Computed values

| Compound | Theory | Remark | Result |
|---|---|---|---|
| HfB$_{12}$(111)/Ir(111) interface | r2SCAN+rVV10 | - | work of separation 5.77 J/m²; shortest distance across 2.12 Å; contact potential 0.55 eV |
| MoSe$_{2}$(0001)/TaVO$_{5}$(101) interface | r2SCAN+rVV10 | - | work of separation 0.15 J/m²; shortest distance across 2.87 Å; interface dipole -1.07 eV |
| P63/mmc Ta2GaC(0001) on C2/c SnNb2O6(100) | r2SCAN+rVV10 | this method failed a lab check: work of separation | work of separation 1.14 J/m² |
| In(101) on top of lithiophosphate-structured Li$_{3}$PO$_{4}$(110) | r2SCAN+rVV10 | this method failed a lab check: a work of adhesion's change between two substrates | work of separation 0.32 J/m²; work of adhesion (at most twice the metal's surface energy) 0.32 J/m²; contact angle 112 degrees |